DFT results

amorphous InGaZnO4 of low density (5.53 g/cm³), Zn atom (bonded to 4 O and 1 H; to 5 O without the defect; 1.70 Å from the defect) at interstitial H (charge -1; as H on metal; nearest metals Zn at 1.6 Å, Zn at 1.7 Å, In at 3.2 Å, In at 3.4 Å and Zn at 3.4 Å)
functional: r2SCAN meta-GGA
remark: not checked against measurements; a learned potential made the glass; usually not the lowest form at this charge; without the cell's charged background, about 0.2 eV higher per unit of positive charge; with the core hole its sign may differ
initial-state Zn 1s binding-energy shift (relative to its element's mean in the defect-free film): 0.26 eV
initial-state Zn 1s binding-energy shift (relative to the same atom without the defect): 0.49 eV